Computed values

Calculations on Rb4TiPtBr12 (space group P-3m1) with DFT-HSE06 yield a theoretical smallest direct gap of 2.421 eV.

With PET-OMat-S (machine-learned potential), we obtain for rock-salt hafnium mononitride (biaxially strained by -1% in the (001) plane) a min. optical phonon freq. at Γ (imag. as negative) of 463.5 cm⁻¹.

With DFT (LDA), we obtain for monoclinic VSnS₄ (space group P2/m) a total magnetic moment per atom of 0.10 Bohr magnetons per atom.

Calculations on a nanosheet of GaTe (gallium(II) telluride) (ε_biax = +1.5% in plane) with PBE+D3(BJ) yield a hole effective mass (harmonic mean over directions) of 1.638 m_0, a strain energy per atom of 3.541 meV per atom and a mean normal membrane stress (tension positive) of 1.029 N/m.

Calculations on cubic NbMo (space group Pm3̄m) (cell parameters taken from WMo) with MS2 (remark: without LO-TO splitting) yield an ω_max(Γ) of 285 cm⁻¹.

With DFT (LDA), we obtain for Ta2NbCN2 (space group Amm2) a volume per atom of 11.2 Å3/atom.

Calculations on PtZr (space group Pm-3m) with r2SCAN+rVV10 yield an average DOS within approximately ±0.2 eV of the Fermi level of 0.957 states/eV per atom and an average electron speed at the Fermi level of 5.622 10⁵ m/s.

Calculations on tetragonal Pb₂ZrTiO₆ (lead zirconate titanate 50/50) (space group P4/mmm) (P = 5 GPa) with MACE-MPA-0 (machine-learned potential) yield a volume per atom of 13.4 Å3/atom.